## ScGe (scandium monogermanide) (Cmcm, #63)
LAK results
average DOS within approximately ±0.4 eV of the Fermi level: 0.463 states/eV per atom

## TaNi (P4/nmm, #129)
r2SCAN meta-GGA results
a-axis lattice constant: 3.142 Å
cell length c: 5.776 Å
crystallographic density D_x: 13.96 g/cm³
average nearest-neighbor distance: 2.570 Å
average nearest-neighbor distance around Ta (CN = 14): 2.871 Å

## Ru₃Rh₂CoAl₆ (001) surface (Immm, #71), 6.3 Å thick
r2SCAN+rVV10 results
surface energy σ: 2.65 J/m2

## Pd8SbSe2 (C2/m)
HISS results
average DOS within approximately ±0.4 eV of the Fermi level: 0.349 states/eV per atom

## YScAg4 (Cmmm)
HISS results
average DOS within approximately ±0.2 eV of the Fermi level: 0.308 states/eV per atom

## SrIrNi (Imma, #74), silver atom occupying an iridium lattice site, 1 in every 12 substituted
r2SCAN meta-GGA results
average DOS within approximately ±0.4 eV of the Fermi level: 0.700 states/eV per atom

## Ag2SnSe3, (010) film, about 13 Å thick ({110} on the underlying cubic axes)
HSE06 hybrid DFT results
remark: doubtful
computed energy band gap: 0.33 eV

## Sb2SnSe5 (P1), neutral Sb vacancy (site 1 of 2), 32-atom cell
r2SCANh results
computed energy gap between occupied and unoccupied states: 1.151 eV
net spin magnetisation per cell: 1 μ_B
maximum local spin moment: 0.322 μ_B

## MgZnO2 (P3m1), In substituting for Zn, 1 in 9
DFT-LDA results
remark: doubtful: it includes the strain energy of another functional's geometry
ΔE_sub: 1.13 eV

## LaCu₃ (P6₃/mmc, #194)
r2SCAN+SOC results
average DOS within approximately ±0.4 eV of the Fermi level: 0.564 states/eV per atom

## Ag2WSe4, sheet
N12-SX results
computed widest gap in the density of states around E_F: 1.929 eV
computed energy gap between occupied and unoccupied states: 1.929 eV

## ordered K₀.₅Na₀.₅SnCl₃ (R3, #146), neutral native tin interstitial, 30-atom cell, chemical potentials of the pure elements
AM05 results
remark: doubtful: it includes the strain energy of another functional's geometry
energy of formation: 1.62 eV

## Hf₂S (dihafnium sulfide) (P-3m1, #164), (11-20)-oriented surface, 8.5 Å thick
r2SCAN meta-GGA results
surface energy σ: 1.88 J/m2

## MgSc₂Sn (P4/mmm, #123), neutral interstitial boron, supercell of 32 atoms
DFT-LDA results
average DOS within approximately ±0.4 eV of the Fermi level: 0.865 states/eV per atom

## ZrRuRhGa (110) surface (F-43m, #216), 4.4 Å thick
rev-vdW-DF2 results
remark: doubtful: it includes the strain energy of another functional's geometry
surface energy σ: 2.05 J/m2

## ScInS₃ (P2₁/m, #11), nanosheet, layer number N = 1
r2SCAN+D3(BJ) results
CBM depth below vacuum: 4.57 eV

## PbFCl-type gadolinium oxychloride (100) surface, 3.9 Å thick
DFT (PBEsol) results
magnetic moment: 2.33 μ_B/atom

## Y₂ScNiCu₂Al₃ (Amm2, #38), neutral missing copper atom, 36-atom cell, chemical potentials of the pure elements
HSE06 hybrid DFT results
remark: doubtful: it includes the strain energy of another functional's geometry
energy of formation: 0.95 eV

## Pd₂Zn₃Al₂ (001) surface (C2/m, #12), 12.6 Å thick
vdW-DF-cx results
WF: 4.24 eV

## IrNiCuAl (110) surface (F-43m, #216), 8.2 Å thick
DFT (PBEsol) results
average DOS within approximately ±0.2 eV of the Fermi level: 0.722 states/eV per atom

## MgSnN₂ (magnesium tin nitride) (I-42d, #122), (110)-oriented surface, 8.5 Å thick
DFT-LDA results
remark: doubtful: it includes the strain energy of another functional's geometry
surface energy σ: 1.85 J/m2

## 1T-platinum diselenide, neutral selenium on the platinum site, Pt-rich limit, 27-atom supercell
MACE-MPA-0 (machine-learned potential) results
remark: doubtful: it includes the strain energy of another functional's geometry
energy of formation: 2.47 eV

## Fe₅Sn (P-3m1, #164), neutral tin on the iron site (next to 8 Fe and 3 Sn), Sn-rich limit, 36-atom supercell
MACE-MPA-0 (machine-learned potential) results
energy of formation: 1.47 eV

## Sr3As2 (P-3m1), Ge substituting for As, 1 in 12
DFT (PBEsol) results
remark: doubtful: the moment doesn't fit the electron count, so bands are partly filled on this k-mesh
computed widest gap in the density of states around E_F: 0.220 eV
computed energy gap between occupied and unoccupied states: 0.000 eV